Calculated properties

* 4H-SiC [P63mc], Mg on Si's site next to interstitial F, 4H polytype, charge +1, spin 1, on the quasi-cubic site of Si, about Cs symmetry, nucleus: F with 1 C at 1.45 Å and 1 Mg at 1.78 Å, part of the defect, 2.53 Å from the atom with the most spin: DD-PBE0 on HSE06 geometries a<sub>iso</sub>(¹⁹F) 28.4 MHz, ¹⁹F axial hyperfine parameter (A∥ − a<sub>iso</sub>)/2 20.7 MHz, ∫(ρ↑ − ρ↓) dV over the atom's Voronoi cell 0.038 electrons